Computed values

Crystal  Symmetry  System  Functional  Computed VBM–CBM gap [eV]
YLaCN2O2  P3m1  -  r2SCAN+rVV10  4.1
InNaRb2F6  I4/m  -  TASK  8.4
HfNi2Si2  I4/mmm  on the lattice of TiNi2Si2  HSE06 hybrid DFT  0.0
Ti2GeN  P63/mmc  -  WC  0.0